DFT results

clean Ge(001)-2x1, reaction SiH3Cl(g) → SiH2Cl* + H* (dissociative adsorption) at the two atoms of one dimer (bare Ge and bare Ge), slab model with a 2.56 nm² lateral cell
functional: HSE06-D3(BJ)//r2SCAN+rVV10
remark: not checked against measurements
adsorption energy of the reactant before it reacts (negative values mean binding): -0.46 eV
energy of reaction, from isolated reactants to product: -1.73 eV

dimerized Si0.5Ge0.5(100)-(2×1) with all dimer atoms singly capped by hydrogen, etch step (*GeH)(*Si)2Si(OH) + H2O(g) → (*Si)2Si(OH)2 + *GeH2 (H2O breaking the Si-Ge dimer bond), target Si bound before the step to O at 1.66 Å, Ge at 2.47 Å and two Si neighbours at 2.35 and 2.36 Å, 2.47 Å bond severed, in-plane cell area 1.22 nm²
functional: r2SCAN+rVV10
remark: not checked against measurements; one random arrangement of the alloy
ΔE_ads prior to reaction (< 0 when bound): -0.46 eV
ΔE_rxn from isolated reactants to product: -1.03 eV

Si(111):H, reaction AsH3(g) + H* → AsH2* + H2(g) (exchange with a surface group; the two bonds swap partners) at a surface Si atom, simulation box cross-sectional area: 1.15 nm2
functional: RPBE//r2SCAN+rVV10
remark: not checked against measurements
ΔE_ads of the pre-reaction complex (negative when bound): 0.08 eV
reaction energy with reactants and products at infinite separation: -0.14 eV
reaction energy ΔE_r before product desorption, referenced to the separated reactants: -0.12 eV
gaseous product desorption energy: -0.02 eV

α-cristobalite SiO2(101) slab terminated by 4.9 single Si–OH groups per nm² of surface, etch step (*O)3SiH + HF(g) → (*O)3SiF + H2(g) (HF replacing H), simulation box with 1.63 nm² in-plane area
functional: rev-vdW-DF2//r2SCAN+rVV10
remark: not checked against measurements
ΔE_ads prior to reaction (< 0 when bound): -0.64 eV
ΔE_rxn with reactants and products at infinite separation: -1.31 eV
reaction energy before product desorption (relative to isolated reactants): -1.38 eV
desorption energy of the gas-phase product: 0.07 eV

otherwise H-passivated 4H-SiC(000-1) surface with bilayer-high steps, reaction AlCl3(g) → AlCl2* + Cl* (dissociative adsorption) at two neighbouring atoms of a step's edge (bare Si and bare Si), slab model with a 2.62 nm² lateral cell
functional: r2SCAN+rVV10
remark: not checked against measurements; a structure isn't fully relaxed; its electronic state is in doubt
adsorption energy of the reactant before it reacts (negative values mean binding): -3.26 eV

clean GaN(0001)-2×2 with Ga adatoms, reaction H2O(g) → OH* + H* (dissociative adsorption; OH goes to the Ga rest atom and H to the Ga adatom) at an adatom and the nearest rest atom (bare Ga and bare Ga), 1.05 nm² cell
functional: HSE06-D3(BJ)//r2SCAN+rVV10
remark: not checked against measurements
adsorption energy of the reactant before it reacts (negative values mean binding): -1.32 eV
energy of reaction, from isolated reactants to product: -1.64 eV

β-phase Si3N4 (0001) surface functionalized with NH2 at 6.0 groups/nm² and NH at 6.0 groups/nm², etch step (*N)2(*NH)Si(OH) + HF(g) → (*N)2(*NH)SiF + H2O(g) (HF replacing OH), simulation box with 1.50 nm² in-plane area
functional: HSE06-D3(BJ)//r2SCAN+rVV10
remark: not checked against measurements
ΔE_ads prior to reaction (< 0 when bound): -0.67 eV
ΔE_rxn with reactants and products at infinite separation: -0.21 eV
reaction energy before product desorption (relative to isolated reactants): -0.69 eV
desorption energy of the gas-phase product: 0.48 eV